Calculated properties

Calculations on a Ni_Cu[0] center in CuNi3Co3 (space group P63/m, #176) (28-atom cell) with LDA yield a DOS within ~0.4 eV of EF of 1.228 states/eV per atom, a spin polarization P close to the Fermi level of -64.14 %, a total spin magnetic moment of the cell of 26.81 μ_B and a largest local magnetic moment (spin contribution) of 1.584 μ_B.
Calculations on Ga5Zn2Ti5 (space group C2/m, #12) with r²SCAN yield a DOS within ~0.4 eV of EF of 0.543 states/eV per atom.
Calculations on Zn7AlSc2Ca2 (space group P21, #4) (middle pair) with MS-PBEl (remark: doubtful: the average over energy may be far from the value at the Fermi level itself, and can even change the other way) yield a DOS within ~0.4 eV of EF of 0.507 states/eV per atom.
Calculations on a V_Ca[0] center in Nb3Ca2O8 (space group C2/m, #12) (26-atom cell) with PBEsol yield a DOS within ~0.4 eV of EF of 0.173 states/eV per atom.
Calculations on CrTi4Ge3 (space group I4/mcm, #140) with PBEsol yield a DOS within ~0.4 eV of EF of 0.808 states/eV per atom, a G_VRH of 80.87 GPa, a Hill Young's modulus EH of 207.7 GPa, an elastic stiffness c11 of 307.5 GPa, an elastic stiffness c12 of 112.7 GPa and an elastic stiffness c13 of 72.49 GPa.
Calculations on Al4Pt9Pd3 (space group Amm2, #38) with r²SCAN yield a DOS within ~0.4 eV of EF of 0.540 states/eV per atom.
With PBEsol, we obtain for a Sb_Si center (next to 3 Si, 5 Ta and 2 V) in V2Ta4Si5 (space group C2/c, #15) (1 in 20) a DOS within ~0.4 eV of EF of 0.566 states/eV per atom.
With r²SCAN, we obtain for AlZn2Au2 (space group P2/c, #13) a DOS within ~0.4 eV of EF of 0.269 states/eV per atom.
With PBEsol, we obtain for a Cr_Pt[0] center in PtMn2Cr (space group P4/mmm, #123) (32-atom cell) (remark: doubtful) a DOS within ~0.4 eV of EF of 1.003 states/eV per atom, a spin polarization P close to the Fermi level of -27.95 %, a total spin magnetic moment of the cell of 13.71 μ_B and a largest local magnetic moment (spin contribution) of 2.115 μ_B.
Calculations on Ca2AgIn (space group Fm-3m) with r²SCAN yield a DOS within ~0.4 eV of EF of 0.592 states/eV per atom.
Calculations on a Va_V[0] center (site 1 of 4) in Mo3V8Hf (space group P3m1, #156) (36-atom cell) with rMS-RPBEl yield a DOS within ~0.4 eV of EF of 0.929 states/eV per atom.
With LDA, we obtain for Ag2Co3 (space group P3m1, #156) (remark: doubtful: the run may have ended in a false, metastable or unconverged electronic or spin state) a DOS within ~0.4 eV of EF of 0.987 states/eV per atom, a spin polarization P close to the Fermi level of -8.09 % and a largest local magnetic moment (spin contribution) of 1.783 μ_B.